formula	case	theory	remark	log10(k_f/s⁻¹) at 300 °C starting from the adsorbed pre-reaction complex	log10(k_f/s⁻¹) at 400 °C starting from the adsorbed pre-reaction complex
α-cristobalite SiO2(101) with a single-silanol surface concentration of 4.9 × 10¹⁴ cm⁻²	reaction O-Si(OEt)3* + N2H4 → O-Si(OEt)2(NHNH2)* + EtOH (co-reactant's ligand exchange; following O-H* + Si(OEt)4 → O-Si(OEt)3* + EtOH; the grafted Si is bonded to one O of the surface), lateral cell size 1.63 nm²	transition-state theory on rev-vdW-DF2//r2SCAN+rVV10	r2SCAN+rVV10 missed its lab check on barriers; a higher saddle may lie on the way; the products lie above the transition state	1.2	2.7